monoclinic Ta-Mo compound Ta2Mo (100) (C2/m, monoclinic), 12.0 Å slab by PET-OMAD-S (machine-learned potential) → surface energy per unit area 3.1 J/m^2
tetragonal lanthanum titanium antimonide LaTiSb2 (101) (P4/nmm, tetragonal), 11.9 Å slab by HSE06 → work function φ 4.1 eV
rhombohedral Ag-Cu compound AgCu3 (R-3m, rhombohedral), point defect Li_{Ag}, 12.5% Li-doped by LDA → density of electronic states g(E) within roughly 0.4 eV on either side of the Fermi level 0.267 states/eV per atom
cubic Ca-Pb compound CaPb3 (Pm-3m, cubic), point defect Ca_{Pb}^0, 32-atom supercell, Ca-rich conditions by PET-OMat-S (machine-learned potential) → formation enthalpy -1.0 eV
tetragonal tantalum boride Ta3B2 (P4/mbm, tetragonal), vanadium dopant on a tantalum site (12-fold site), 1/18 substitution by r²SCAN → density of electronic states g(E) within roughly 0.4 eV on either side of the Fermi level 0.272 states/eV per atom
rhombohedral scandium(III) selenide (R-3m, rhombohedral), point defect As_{Se} (6-fold site), 1/21 substitution by LDA (remark: doubtful: it includes the strain energy of another functional's geometry) → substitution energy E_sub 1.7 eV
cubic Hf-Cr-Ru-Al compound HfCrRuAl (110) (F-43m, cubic), 11.0 Å slab by GGA-PBEsol → surface energy per unit area 2.5 J/m^2
Ta3Ru4Al (P4/mmm), (110) surface, 8.6 Å film by GGA-PBEsol → work function φ 4.7 eV